First-principles data

Crystal, Space group, Case, Method, Remark, Specific surface energy [J m-2]
Ti2Cr(101) slab, "I4/mmm, No. 139", slab thickness = 14.5 Å, BLYP, doubtful: it includes the strain energy of another functional's geometry, 1.7